Computed values

At the ωB97X-D3(BJ) level, gaseous ScCl2(OtBu) (name: (tert-butoxo)dichloroscandium) shows a Hirshfeld partial charge on scandium of 0.71 e, a Hirshfeld net atomic charge on each chlorine of -0.28 e and a Hirshfeld charge of the tert-butoxy group of -0.15 e.